Calculated properties

compound	space group	system	theory	result
ordered Sc₀.₇₅Al₀.₂₅N	I4/mmm	ε_biax = -1% in the (001) plane	r2SCAN meta-GGA	strain energy per atom 3.244 meV/atom; average in-plane normal stress (+ tensile, − compressive) -4.630 GPa
YCoAl₂	Cmcm	with the lattice vectors of YPdAl₂	DFT (PBEsol)	bulk resistivity at room temperature 41.5 μΩ·cm
IrSnSe₄	C2/m	ε_biax = -0.8% in the (100) plane	r2SCAN+D3(BJ)	density of states within about 0.2 eV of the Fermi energy 0.629 states/eV per atom; strain energy per atom 1.556 meV/atom; average in-plane normal stress (+ tensile, − compressive) -1.289 GPa
chalcopyrite beryllium silicon nitride	-	-	HISS	calculated electronic band gap 5.66 eV